Calculated properties

gaseous Zr(SiMe3)Cl3, name: trichloro(trimethylsilyl)zirconium by binary-encounter-Bethe (BEB) theory on G0W0 levels//ωB97X-D3(BJ) (remark: not checked against measurements) => rate coefficient for ionization by electron impact (Maxwell–Boltzmann distribution, k_BT_e = 2 eV) 7.3e-16 m³/s, rate coefficient for ionization by electron impact (Maxwell–Boltzmann distribution, k_BT_e = 3 eV) 6.1e-15 m³/s, rate coefficient for ionization by electron impact (Maxwell–Boltzmann distribution, k_BT_e = 5 eV) 4e-14 m³/s, rate coefficient for ionization by electron impact (Maxwell–Boltzmann distribution, k_BT_e = 10 eV) 2.1e-13 m³/s
gaseous AlF3(NHMe2), name: (dimethylamine)trifluoroaluminium by binary-encounter-Bethe (BEB) theory on G0W0 levels//ωB97X-D3(BJ) (remark: not checked against measurements) => rate coefficient for ionization by electron impact (Maxwell–Boltzmann distribution, k_BT_e = 2 eV) 6.2e-17 m³/s, rate coefficient for ionization by electron impact (Maxwell–Boltzmann distribution, k_BT_e = 3 eV) 9.1e-16 m³/s, rate coefficient for ionization by electron impact (Maxwell–Boltzmann distribution, k_BT_e = 5 eV) 9.3e-15 m³/s, rate coefficient for ionization by electron impact (Maxwell–Boltzmann distribution, k_BT_e = 10 eV) 6.7e-14 m³/s
gaseous SiPh, name: phenylsilicon by binary-encounter-Bethe (BEB) theory on G0W0 levels//ωB97X-D3(BJ) (remark: not checked against measurements) => rate coefficient for ionization by electron impact (Maxwell–Boltzmann distribution, k_BT_e = 2 eV) 1.3e-15 m³/s, rate coefficient for ionization by electron impact (Maxwell–Boltzmann distribution, k_BT_e = 3 eV) 7.2e-15 m³/s, rate coefficient for ionization by electron impact (Maxwell–Boltzmann distribution, k_BT_e = 5 eV) 3.5e-14 m³/s, rate coefficient for ionization by electron impact (Maxwell–Boltzmann distribution, k_BT_e = 10 eV) 1.5e-13 m³/s
gaseous WClBr4, name: tetrabromochlorotungsten by binary-encounter-Bethe (BEB) theory on G0W0 levels//ωB97X-D3(BJ) (remark: not checked against measurements) => rate coefficient for ionization by electron impact (Maxwell–Boltzmann distribution, k_BT_e = 2 eV) 9.2e-16 m³/s, rate coefficient for ionization by electron impact (Maxwell–Boltzmann distribution, k_BT_e = 3 eV) 7.3e-15 m³/s, rate coefficient for ionization by electron impact (Maxwell–Boltzmann distribution, k_BT_e = 5 eV) 4.4e-14 m³/s, rate coefficient for ionization by electron impact (Maxwell–Boltzmann distribution, k_BT_e = 10 eV) 2.1e-13 m³/s
gaseous MoCl2Br3, name: tribromodichloromolybdenum by binary-encounter-Bethe (BEB) theory on G0W0 levels//ωB97X-D3(BJ) (remark: not checked against measurements) => rate coefficient for ionization by electron impact (Maxwell–Boltzmann distribution, k_BT_e = 2 eV) 7.8e-16 m³/s, rate coefficient for ionization by electron impact (Maxwell–Boltzmann distribution, k_BT_e = 3 eV) 6.4e-15 m³/s, rate coefficient for ionization by electron impact (Maxwell–Boltzmann distribution, k_BT_e = 5 eV) 4e-14 m³/s, rate coefficient for ionization by electron impact (Maxwell–Boltzmann distribution, k_BT_e = 10 eV) 2e-13 m³/s
gaseous MnH(CO)4, name: tetracarbonylhydridomanganese by binary-encounter-Bethe (BEB) theory on Hartree-Fock orbitals with an ωB97M-V threshold (remark: not checked against measurements) => rate coefficient for ionization by electron impact (Maxwell–Boltzmann distribution, k_BT_e = 2 eV) 2.3e-16 m³/s, rate coefficient for ionization by electron impact (Maxwell–Boltzmann distribution, k_BT_e = 3 eV) 1.8e-15 m³/s, rate coefficient for ionization by electron impact (Maxwell–Boltzmann distribution, k_BT_e = 5 eV) 1.2e-14 m³/s, rate coefficient for ionization by electron impact (Maxwell–Boltzmann distribution, k_BT_e = 10 eV) 7.1e-14 m³/s
gaseous MoCl3(PMe3), name: trichloro(trimethylphosphine)molybdenum by binary-encounter-Bethe (BEB) theory on G0W0 levels//ωB97X-D3(BJ) (remark: not checked against measurements; a ground state's spin is unsure) => rate coefficient for ionization by electron impact (Maxwell–Boltzmann distribution, k_BT_e = 2 eV) 1.1e-15 m³/s, rate coefficient for ionization by electron impact (Maxwell–Boltzmann distribution, k_BT_e = 3 eV) 7.9e-15 m³/s, rate coefficient for ionization by electron impact (Maxwell–Boltzmann distribution, k_BT_e = 5 eV) 4.7e-14 m³/s, rate coefficient for ionization by electron impact (Maxwell–Boltzmann distribution, k_BT_e = 10 eV) 2.3e-13 m³/s
gaseous Ir(Me-amd)(cod), name: (1,5-cyclooctadiene)(N,N'-dimethylacetamidinato)iridium by binary-encounter-Bethe (BEB) theory on G0W0 levels//ωB97X-D3(BJ) (remark: not checked against measurements) => rate coefficient for ionization by electron impact (Maxwell–Boltzmann distribution, k_BT_e = 2 eV) 3.2e-15 m³/s, rate coefficient for ionization by electron impact (Maxwell–Boltzmann distribution, k_BT_e = 3 eV) 1.7e-14 m³/s, rate coefficient for ionization by electron impact (Maxwell–Boltzmann distribution, k_BT_e = 5 eV) 8.7e-14 m³/s, rate coefficient for ionization by electron impact (Maxwell–Boltzmann distribution, k_BT_e = 10 eV) 3.8e-13 m³/s
gaseous Zn(OH)(iPr-amd), name: (N,N'-diisopropylacetamidinato)(hydroxo)zinc by binary-encounter-Bethe (BEB) theory on G0W0 levels//ωB97X-D3(BJ) (remark: not checked against measurements) => rate coefficient for ionization by electron impact (Maxwell–Boltzmann distribution, k_BT_e = 2 eV) 7.9e-16 m³/s, rate coefficient for ionization by electron impact (Maxwell–Boltzmann distribution, k_BT_e = 3 eV) 5.9e-15 m³/s, rate coefficient for ionization by electron impact (Maxwell–Boltzmann distribution, k_BT_e = 5 eV) 3.8e-14 m³/s, rate coefficient for ionization by electron impact (Maxwell–Boltzmann distribution, k_BT_e = 10 eV) 2e-13 m³/s
gaseous RhCp(vtms)(CO), name: carbonyl(cyclopentadienyl)(vinyltrimethylsilane)rhodium by binary-encounter-Bethe (BEB) theory on G0W0 levels//ωB97X-D3(BJ) (remark: not checked against measurements) => rate coefficient for ionization by electron impact (Maxwell–Boltzmann distribution, k_BT_e = 2 eV) 1.7e-15 m³/s, rate coefficient for ionization by electron impact (Maxwell–Boltzmann distribution, k_BT_e = 3 eV) 1.1e-14 m³/s, rate coefficient for ionization by electron impact (Maxwell–Boltzmann distribution, k_BT_e = 5 eV) 6.3e-14 m³/s, rate coefficient for ionization by electron impact (Maxwell–Boltzmann distribution, k_BT_e = 10 eV) 3e-13 m³/s
gaseous InMe2(dmp), name: (3-dimethylaminopropyl)dimethylindium (DADI) by binary-encounter-Bethe (BEB) theory on G0W0 levels//ωB97X-D3(BJ) (remark: not checked against measurements) => rate coefficient for ionization by electron impact (Maxwell–Boltzmann distribution, k_BT_e = 2 eV) 1e-15 m³/s, rate coefficient for ionization by electron impact (Maxwell–Boltzmann distribution, k_BT_e = 3 eV) 6.9e-15 m³/s, rate coefficient for ionization by electron impact (Maxwell–Boltzmann distribution, k_BT_e = 5 eV) 4.1e-14 m³/s, rate coefficient for ionization by electron impact (Maxwell–Boltzmann distribution, k_BT_e = 10 eV) 2e-13 m³/s
gaseous B(allyl)Me2, name: (allyl)dimethylborane by binary-encounter-Bethe (BEB) theory on G0W0 levels//ωB97X-D3(BJ) (remark: not checked against measurements) => rate coefficient for ionization by electron impact (Maxwell–Boltzmann distribution, k_BT_e = 2 eV) 3.5e-16 m³/s, rate coefficient for ionization by electron impact (Maxwell–Boltzmann distribution, k_BT_e = 3 eV) 3.1e-15 m³/s, rate coefficient for ionization by electron impact (Maxwell–Boltzmann distribution, k_BT_e = 5 eV) 2.1e-14 m³/s, rate coefficient for ionization by electron impact (Maxwell–Boltzmann distribution, k_BT_e = 10 eV) 1.1e-13 m³/s
gaseous Hf(allyl)(NMe2)3, name: (allyl)tris(dimethylamido)hafnium by binary-encounter-Bethe (BEB) theory on Hartree-Fock orbitals with an ωB97M-V threshold (remark: not checked against measurements) => rate coefficient for ionization by electron impact (Maxwell–Boltzmann distribution, k_BT_e = 2 eV) 1.5e-15 m³/s, rate coefficient for ionization by electron impact (Maxwell–Boltzmann distribution, k_BT_e = 3 eV) 9e-15 m³/s, rate coefficient for ionization by electron impact (Maxwell–Boltzmann distribution, k_BT_e = 5 eV) 5e-14 m³/s, rate coefficient for ionization by electron impact (Maxwell–Boltzmann distribution, k_BT_e = 10 eV) 2.4e-13 m³/s
gaseous TaMeCl2, name: dichloro(methyl)tantalum by binary-encounter-Bethe (BEB) theory on G0W0 levels//ωB97X-D3(BJ) (remark: not checked against measurements; a ground state's spin is unsure) => rate coefficient for ionization by electron impact (Maxwell–Boltzmann distribution, k_BT_e = 2 eV) 7.2e-16 m³/s, rate coefficient for ionization by electron impact (Maxwell–Boltzmann distribution, k_BT_e = 3 eV) 4.7e-15 m³/s, rate coefficient for ionization by electron impact (Maxwell–Boltzmann distribution, k_BT_e = 5 eV) 2.6e-14 m³/s, rate coefficient for ionization by electron impact (Maxwell–Boltzmann distribution, k_BT_e = 10 eV) 1.2e-13 m³/s
gaseous YCl2(SMe), name: dichloro(methanethiolato)yttrium by binary-encounter-Bethe (BEB) theory on G0W0 levels//ωB97X-D3(BJ) (remark: not checked against measurements) => rate coefficient for ionization by electron impact (Maxwell–Boltzmann distribution, k_BT_e = 2 eV) 6.1e-16 m³/s, rate coefficient for ionization by electron impact (Maxwell–Boltzmann distribution, k_BT_e = 3 eV) 4.9e-15 m³/s, rate coefficient for ionization by electron impact (Maxwell–Boltzmann distribution, k_BT_e = 5 eV) 3e-14 m³/s, rate coefficient for ionization by electron impact (Maxwell–Boltzmann distribution, k_BT_e = 10 eV) 1.5e-13 m³/s
gaseous CoCp(NCMe), name: (acetonitrile)(cyclopentadienyl)cobalt by binary-encounter-Bethe (BEB) theory on G0W0 levels//ωB97X-D3(BJ) (remark: not checked against measurements; a ground state's spin is unsure) => rate coefficient for ionization by electron impact (Maxwell–Boltzmann distribution, k_BT_e = 2 eV) 1e-15 m³/s, rate coefficient for ionization by electron impact (Maxwell–Boltzmann distribution, k_BT_e = 3 eV) 6e-15 m³/s, rate coefficient for ionization by electron impact (Maxwell–Boltzmann distribution, k_BT_e = 5 eV) 3.2e-14 m³/s, rate coefficient for ionization by electron impact (Maxwell–Boltzmann distribution, k_BT_e = 10 eV) 1.5e-13 m³/s
gaseous MoBr4, name: molybdenum tetrabromide by binary-encounter-Bethe (BEB) theory on G0W0 levels//ωB97X-D3(BJ) (remark: not checked against measurements) => rate coefficient for ionization by electron impact (Maxwell–Boltzmann distribution, k_BT_e = 2 eV) 7.5e-16 m³/s, rate coefficient for ionization by electron impact (Maxwell–Boltzmann distribution, k_BT_e = 3 eV) 6.1e-15 m³/s, rate coefficient for ionization by electron impact (Maxwell–Boltzmann distribution, k_BT_e = 5 eV) 3.8e-14 m³/s, rate coefficient for ionization by electron impact (Maxwell–Boltzmann distribution, k_BT_e = 10 eV) 1.8e-13 m³/s